Calculated properties

low-density amorphous structure of InGaZnO4 at 4.75 grams per cubic centimetre, O atom (bonded to 1 In and 2 Ga; 3.22 Å from the defect) at interstitial H (charge +1; as a hydroxyl; nearest metals Zn at 2.4 Å, In at 2.5 Å, Zn at 2.6 Å, Ga at 3.3 Å and Ga at 3.7 Å) by r2SCAN (remark: not checked against measurements; a learned potential made the glass; without the cell's charged background, about 0.2 eV higher per unit of positive charge; with the core hole its sign may differ) → ΔEB(O 1s, initial state) with respect to the pristine-film O average -0.05 eV, O 1s binding energy shift in the initial-state approximation, relative to the same atom without the defect 0.12 eV
amorphous phase of In-Ga-Zn-O with 1:1:4 cation stoichiometry, O atom (bonded to 4 Zn; 2.73 Å from the defect) at an O vacancy holding one H (charge +1; as H on metal; the missing O was bonded to 4 Zn; nearest metals Zn at 1.9 Å, Zn at 2.1 Å, Zn at 2.4 Å, Zn at 2.8 Å and Zn at 2.9 Å) by r2SCAN (remark: not checked against measurements; a learned potential made the glass; without the cell's charged background, about 0.2 eV higher per unit of positive charge; with the core hole its sign may differ) → ΔEB(O 1s, initial state) with respect to the pristine-film O average 0.29 eV, O 1s binding energy shift in the initial-state approximation, relative to the same atom without the defect 0.05 eV